When gaseous Cu(PF3)⁺ (singlet, cation of: (trifluorophosphine)copper) is calculated with ωB97X-D3(BJ), the Cu–P distance is 2.226 Å.